Simulation summary

rhombohedral Mg₆O₁₂SeTe [R-3] by PBEsol → formation energy -2.14 eV per atom